V₈Nb₃Zr (P3m1, trigonal), Fe at the vanadium position (Fe_V) (site 2 of 4), substituted fraction x = 1/24
functional: HISS
electronic density of states near the Fermi level (within about 0.4 eV): 0.682 states/eV per atom

KGeO₆I (P312, trigonal)
functional: DFT-PBEsol
G_Hill: 30.49 GPa
Hill Young's modulus E_H: 78.00 GPa
elastic constant C11: 186.8 GPa
elastic constant C12: 82.20 GPa
elastic constant C13: 18.36 GPa

IrRu₃Hf₄ (I4/mmm, tetragonal), (100)-oriented surface, 6.8 Å thick film
functional: HISS
E_vac − E_F: 4.45 eV

Al2PSb (Cm), As substituting for Sb (site 1 of 3), 5.56% As
functional: DFT-PBEsol
calculated max. energy gap near E_F: 0.684 eV
calculated energy of the lowest unoccupied state relative to the highest occupied state: 0.684 eV